ωB97M-V//ωB97X-D3(BJ) gives the gas-phase dissociation AlF3(CO)⁺ (in loosely held pieces) → AlF2(CO) + F⁺ (remark: not checked against measurements; DFT may falsely share the charge between the ion's pieces) a dissociation energy at 0 K of 11.47 eV.

ωB97M-V//ωB97X-D3(BJ) gives the gas-phase dissociation GeMe2(NH2)2⁺ → GeMe(NH2)2 + CH3⁺ (remark: not checked against measurements) a dissociation energy at 0 K of 4.83 eV.

ωB97M-V//ωB97X-D3(BJ) gives the gas-phase dissociation ZrCpBr⁻ → ZrBr⁻ + Cp (remark: not checked against measurements; a ground state's spin is unsure) a dissociation energy at 0 K of 4.57 eV.

ωB97M-V//ωB97X-D3(BJ) gives the gas-phase reaction AuI$_2$⁻ → AuI + I⁻ (remark: not checked against measurements; includes a large, rough spin-orbit shift) a dissociation energy at 0 K of 2.94 eV.